{"formula": "high quartz (silicon(IV) oxide)", "xc": "PBEsol+D3(BJ)", "energy relative to the P6322 structure [meV/atom]": -26.64}